First-principles data

## trigonal Al6Cu2Mo (P-3m1), tungsten-for-molybdenum substitution, 1 in 4
r²SCAN results
ΔE_sub: 0.68 eV

## InGa4N5 (Imm2), P substituting for N (next to 2 Ga and 2 In), 1 in 15
vdW-DF-cx results
remark: doubtful: it includes the strain energy of another functional's geometry
ΔE_sub: 2.15 eV

## Mg15Sb (P-6m2), Cu substituting for Mg (site 2 of 5), 1 in 45
PET-OMat-S (machine-learned potential) results
ΔE_sub: 0.20 eV

## In6NP3As2 (Pm), Ge substituting for In (site 2 of 6), 1 in 12
GGA-PBEsol results
ΔE_sub: 0.26 eV

## triclinic TiCa4N4 (P-1), scandium-for-titanium substitution, 1 in 4
r²SCAN results
ΔE_sub: 2.55 eV

## tetragonal ordered Zr0.5Ti0.5N (P4mm), phosphorus-for-nitrogen substitution (site 3 of 6), 1 in 24
GGA-PBEsol results
ΔE_sub: 4.45 eV

## NbPtSi (Pnma), Hf substituting for Nb, 1 in 8
GGA-PBEsol results
ΔE_sub: -0.92 eV

## orthorhombic strontium pyrotantalate (Cmcm), arsenic-for-oxygen substitution (site 4 of 5), 1 in 28
MACE-MPA-0 (machine-learned potential) results
ΔE_sub: 6.28 eV

## tetragonal AlFe2Si (P4/mmm), manganese-for-iron substitution, 1 in 16
PET-OMat-S (machine-learned potential) results
ΔE_sub: 0.23 eV

## tetragonal ZnPd5Nb (P4/mmm), aluminum-for-zinc substitution, 1 in 4
r²SCAN+SOC results
ΔE_sub: -1.19 eV

## trigonal AgMgCl3 (P-31m), copper-for-magnesium substitution, 1 in 6
r²SCAN results
ΔE_sub: 4.51 eV

## tetragonal AlPtRhHf (I-4m2), tantalum-for-hafnium substitution, 1 in 8
r²SCAN results
ΔE_sub: 1.33 eV